Calculated properties

Within transition-state theory on r2SCAN+rVV10, one H2 molecule in amorphous MgAl2O4 (at one cell's bottleneck, in a ring of 4 Al, 1 Mg and 5 O atoms, centred 1.55 Å from the nearest atom of the undisturbed glass, closest contact H to O 1.89 Å) (remark: not checked against measurements; a learned potential made the glass; uncertain by an order of magnitude or more; a real film may be far more permeable) is found to have a log10(P in mol/m/s/Pa) for the given cell, dilute-gas regime, 25 °C of -46.7, a log10(P in mol/m/s/Pa) for the given cell, dilute-gas regime, 200 °C of -34.5 and a log10(P in mol/m/s/Pa) for the given cell, dilute-gas regime, 400 °C of -28.2.